Simulation summary

- H/Si(110), reaction GaCl3(g) + H* → GaCl2* + HCl(g) (exchange with a surface group; the two bonds swap partners) at a surface Si atom, lateral cell area of 1.25 nm²: r2SCAN+rVV10 (remark: other bonds change too) TS distance between the Ga and Si atoms that become bonded 2.48 Å, TS distance between the Cl and H atoms that become bonded 1.77 Å, R(Si-H) in the transition-state geometry, bond broken 1.82 Å, R(Ga-Cl) in the transition-state geometry, bond broken 2.32 Å, lower limit of the transition-state imaginary frequency 725 cm⁻¹